DFT results

ωB97X-D3(BJ) gives the gas-phase silylation Cu(acac)2 + Si2H6 → Cu(SiH3)(acac) + SiH3OC(CH3)(CHC(CH3)(O)) (acac: acetylacetonate) a d(Cu-O) for the reacting bond of reactant 1 of 1.92 Å, a Mayer bond order of the first reactant's reacting copper–oxygen bond of 1.16, a Cu Hirshfeld charge (first reactant) of 0.65 e, a d(Si–Si) of the reacting bond in the second reactant of 2.33 Å, a Mayer bond order of the reactive silicon–silicon bond in reactant 2 of 0.95 and a Hirshfeld partial charge on Si at the reaction site of the second reactant of 0.2 e. r²SCAN+rVV10//rev-vdW-DF2 predicts that Mo(CO)6 on Si-terminated hexagonal MoSi2(10-11) (remark: the same calculation in rev-vdW-DF2 missed its lab check) has an adsorption energy, with more negative values meaning stronger binding of -0.46 eV and an E_form using solid Mo and CH4, H2O and H2 gases as references of 12.70 eV. ωB97M-V/SMD//B3LYP-D4 with no outer waters predicts that [In(C3H3NS)(H2O)5]³⁺(aq) (octahedral, singlet, ligand bound by 1 ring N; ligand, in any protonation state: thiazole) has a Wiberg bond order of the In–N(ring) bond of 0.41, a lowest In–H2O bond order (Wiberg) of 0.31 and a largest In–water Wiberg bond order of 0.32. transition-state theory on rev-vdW-DF2//r²SCAN+rVV10 predicts that the reaction Ru(dmpd)2 → C14H21Ru* + H* (by C-H scission; Ru(dmpd)2 = bis(2,4-dimethylpentadienyl)ruthenium) at a full inhibitor layer of bis(dimethylamino)dimethylsilane (bound by SiMe2(NMe2)2 → SiC6H17N2* + ½ H2; 1.9 per nm²), less one molecule per cell, on bare Ru(0001) (1.57 nm² cell, gas at 10 Pa) (remark: not checked against measurements; a higher saddle may lie on the way; a spectator ligand has slipped on or left its metal; an unconfirmed saddle; the inhibitors move aside, over an unknown barrier; with estimated vibrations) has a lg(k_rev/s⁻¹), T = 250 °C of 10.4 and a log10 γ (γ = reaction probability per collision) at 250 °C of 0.0. HSE06-D3(BJ)//r²SCAN+rVV10 gives the reaction N-H* + MoO2Cl2 → N-MoO2Cl* + HCl at a full inhibitor layer of 2,2,6,6-tetramethyl-3,5-heptanedione (enol) (bound by Hthd + NH2* → C11H19O2* + NH3; 1.7 per nm²) on a-Si3N4 surface bearing 4.3 NH2 groups and 4.3 NH groups per nm² (1.16 nm² cell) (remark: not checked against measurements; its edge-sharing tetrahedra may be unusually reactive; one patch of a glass that a learned potential made; the slab has a lower form) a reaction energy between isolated reactants and isolated products of 0.80 eV. CCSD(T)//PBE0-D3(BJ) predicts that the gas-phase reaction Ga(iPr)3 → Ga(iPr)2 + iPr (remark: not checked against measurements) has a bond dissociation enthalpy (BDE) at 298 K of 279.1 kJ/mol. r²SCAN+rVV10 predicts that a free-standing ZrO2 slab (parent phase: antipolar orthorhombic Pbca, orientation: (100), cation layers: 6) (indexed on a 10.1 × 5.3 × 5.1 Å cell, at +3% biaxial strain, bare) (remark: the same calculation in HSE06 missed its lab check; it may have no barrier to the lower form; only metastable; the k-mesh can miss a band edge) has an ionisation energy from the bulk band edge (mean of both faces) of 7.92 eV. r²SCAN-D4//PBE0-D3(BJ) gives the gas-phase reaction SiH(CH3)3 → Si(CH3)3 + H (remark: not checked against measurements) a reaction enthalpy ΔrH at T = 298 K of 375.7 kJ/mol.